[DFT-r2SCAN] ε-Ti2N in P42/mnm, neutral N interstitial, 24-atom cell: largest shift of a host atom = 0.074 Å
[DFT-PBEsol] rhombohedral In2NP in R3m, neutral H in an interstitial position (H_i), 28-atom host supercell: largest shift of a host atom = 0.688 Å
[DFT-r2SCAN] monoclinic La2TaNbO8 in P2, neutral Ta self-interstitial (Ta_i), 24-atom host supercell: largest shift of a host atom = 0.299 Å
[DFT (LDA)] tetragonal ordered Mg0.5Zn0.5O in P-4m2, neutral H in an interstitial position (H_i), 32-atom host supercell: largest shift of a host atom = 0.282 Å
[DFT-PBE] tetragonal AgO in P4_2/mmc, neutral C in an interstitial position (C_i), 32-atom host supercell: largest shift of a host atom = 1.416 Å
[DFT-PBE] TaNbC2 in R-3m, neutral N interstitial, 32-atom cell: largest shift of a host atom = 0.306 Å
[PBE+D3(BJ)] Zr2TiSnN4Cl4 in Fmm2, neutral Zr interstitial, 36-atom cell: largest shift of a host atom = 0.939 Å
[DFT-PBEsol] rhombohedral ordered Si0.3Ge0.7 in R3m, neutral Si self-interstitial (Si_i), 40-atom host supercell: largest shift of a host atom = 1.533 Å
[DFT-r2SCAN] rutile-type MnF2, neutral H in an interstitial position (H_i), 24-atom host supercell (remark: doubtful: the cell's symmetry or starting geometry may have kept it from a lower structure): largest shift of a host atom = 0.611 Å
[DFT-PBEsol] ferroelectric LiTaO3 in R3c, neutral O self-interstitial (O_i), 40-atom host supercell: largest shift of a host atom = 0.756 Å
[DFT-r2SCAN] SiSn in Ama2, neutral H interstitial, 48-atom cell: largest shift of a host atom = 0.339 Å
[PBE+D3(BJ)] trigonal ordered GaTe0.25Se0.75 in P3m1, neutral Ga self-interstitial (Ga_i), 32-atom host supercell (remark: doubtful: the cells may differ in a second way, such as a distortion that only some of them made, so their differences needn't come from the stated change): largest shift of a host atom = 1.245 Å
[DFT-PBE] monoclinic ordered Sn0.375Si0.125Ge0.5 in Cm, neutral O in an interstitial position (O_i), -0.5% biaxial epitaxial strain on (11-20) (ordered-phase indexing), 32-atom simulation cell: largest shift of a host atom = 0.569 Å
[DFT-PBE] ScZnInO4 in R3m, neutral Cu interstitial, 28-atom cell: largest shift of a host atom = 0.513 Å
[DFT-PBE] trigonal Hf4CNS2 in P-3m1, neutral B in an interstitial position (B_i), 32-atom host supercell: largest shift of a host atom = 1.357 Å
[DFT-r2SCAN] Ru in Fm-3m, neutral B interstitial, 36-atom cell: largest shift of a host atom = 0.149 Å